DFT results

r2SCAN+rVV10 gives monoclinic Ba₃Pd₂Bi₄ in C2/m, no. 12 a CIELAB lightness of 72, a CIELAB a* (+ red, − green) of -1, a color parameter b* of 2 and a colour coordinate C* (CIELAB) of 2.